First-principles data

Y2SO6 (space group P212121) was studied in DD-RSH-CAM with spin-orbit coupling, where its calculated smallest vertical gap relative to the band gap Eg, both from DD-RSH-CAM equals 0.01 eV.
Within DFT-r2SCAN, Co3Fe2Ga (space group P-3m1, trigonal) is found to have a maximum on-site magnetic moment of 3.04 μ_B, a μ_0M_s of 1.70 T, an unsigned degree of spin polarisation at EF of 68 % and an energy gain of the FM state over the most stable alternative spin configuration of 108 meV per magnetic atom.
Within DFT-r2SCAN, Zr8ON2 (space group C2/m) is found to have an atomic volume of 17.5 Å³ per atom.
Within DFT-r2SCAN, the (11-23) surface of Ca3Nb4O12F2 (space group R-3m) is found to have a γ_surf of 1.02 J/m2.
Au2CuSbTe4 (space group I-42m, tetragonal) was studied in r2SCAN+rVV10, where its net spin moment equals 0.00 μB/atom.
MgZr(BO3)2 (space group R-3) was studied in DFT-r2SCAN, where its calculated density equals 3.91 g cm⁻³, its formation energy ΔEcp relative to the most competing phases equals 16 meV/atom and its cohesive energy equals 6.72 eV atom⁻¹.
HfZrO4 (space group P21/c) was studied in DFT-r2SCAN, where its net spin moment equals 0.00 μB/atom.
AlPt2 (space group Pmma, orthorhombic) was studied in DFT-r2SCAN, where its shear modulus of elasticity equals 95 GPa and its elastic modulus equals 249 GPa.
Within strained cells' levels (r2SCAN, without spin-orbit coupling), Na3Cd2Cl7 (space group Cmc21) is found to have a valence-band deformation potential of 0.4 eV.
GaTeY2 (space group Cmcm, orthorhombic) was studied in Boltzmann equation in the hybrid HSE06 (remark: without scattering by electrons; metallic, and in good metals electrons carry most of the heat; the lattice part leaves out scattering by electrons, so may be too high), where its ratio of maximum to minimum directional lattice thermal conductivity at room temperature from the Boltzmann transport equation with HSE06 equals 2.89, its lowest directional lattice thermal conductivity at room temperature from the Boltzmann transport equation with HSE06 equals 3.74 W m-1 K-1 and its Tr(κph)/3 at room temperature at the HSE06 level equals 8.41 W m-1 K-1.
A (11-20)-oriented surface of Au5Ba (space group P6/mmm, hexagonal) was studied in r2SCAN+rVV10, where its γ_surf equals 1.03 J/m2.
Ni2IO6 (space group Pnnm) was studied in r2SCAN+U, at 300 K with vibrations, where its mean atomic volume at room temperature including lattice vibrations from r2SCAN with a Hubbard U correction equals 11.01 Å³ per atom.